1. GdCuSb in P6_3/mmc, no. 194: DFT (PBE) magnetic moment per atom 2.47 μB per atom
2. MnFe3Pt2Pd2 in Pmmm, no. 47: DFT (PBE) magnetic moment per atom 1.65 μB per atom
3. CoAuAg2 in Pmm2, spins alternating (001) planes: DFT (PBEsol) magnetic moment per atom 0.00 μB per atom
4. NaKNiF4 in I4mm, no. 107, (001) in-plane biaxial strain of +2.4%: DFT (PBEsol) magnetic moment per atom 0.29 μB per atom
5. TaNb3Co8 in P3m1, no. 156, FM state: DFT (LDA) (remark: doubtful) magnetic moment per atom 0.11 μB per atom
6. CuCrS2 in R3m, no. 160: DFT (PBEsol) magnetic moment per atom 0.75 μB per atom
7. CoIr2 in P-3m1, no. 164, (0001)-plane biaxial strain: +3%, cell clamped out of plane: DFT (r2SCAN) magnetic moment per atom 0.64 μB per atom
8. CoPtB in Fmmm: DFT (r2SCAN) magnetic moment per atom 0.52 μB per atom